According to r²SCAN+SOC, trigonal Ca2Au2PSb (P3m1, No. 156) (remark: doubtful) has a density of states within about 0.4 eV of the Fermi energy of 0.226 states/eV per atom.
At the BEEF-vdW level, hexagonal SrCo2Al9 (P6/mmm, No. 191) shows a density of states within about 0.4 eV of the Fermi energy of 0.212 states/eV per atom.
According to r²SCAN+rVV10, the neutral Ni vacancy (V_{Ni}) in tetragonal YNiB4 (I4/mmm, No. 139) (24-atom cell) has a density of states within about 0.4 eV of the Fermi energy of 0.258 states/eV per atom.
At the r²SCAN+rVV10 level, neutral antisite Nb on the Ti sublattice (Nb_{Ti}) in cubic TiNbFe4 (F-43m, No. 216) (24-atom cell) (remark: doubtful) shows a density of states within about 0.4 eV of the Fermi energy of 0.885 states/eV per atom, a spin polarisation in the vicinity of the Fermi level of 10.42 %, a net magnetic moment of the simulation cell (spin only) of 31.11 μ_B and a maximum atom-resolved spin moment of 2.473 μ_B.
At the r²SCAN-L level, rhombohedral UNi4Pt (R3m, No. 160) shows a density of states within about 0.4 eV of the Fermi energy of 1.270 states/eV per atom.
At the LDA level, Zr3TiSe8 (P-3m1) shows a density of states within about 0.4 eV of the Fermi energy of 0.233 states/eV per atom.
According to r2SCAN, neutral antisite P on the Mo sublattice (P_{Mo}) (next to 5 As and 3 P) in monoclinic Mo4P3As5 (Cm, No. 8) (36-atom cell) has a density of states within about 0.4 eV of the Fermi energy of 0.318 states/eV per atom.
According to rSCAN, rhombohedral Sn2Se3 (R-3m, No. 166) has a density of states within about 0.4 eV of the Fermi energy of 0.394 states/eV per atom.